We ran rev-vdW-DF2 on the CHOH adsorbate on Ru(10-15) precovered with acetylacetonate (acac) at an areal density of 1.8 nm⁻² (1.69 nm² cell, acac: acetylacetonate) and found that its total net Bader charge summed over the adsorbate atoms is -0.32 e, its work function change upon adsorption, ΔΦ is -0.06 eV and its highest harmonic vibrational frequency of the adsorbate is 3349 cm-1.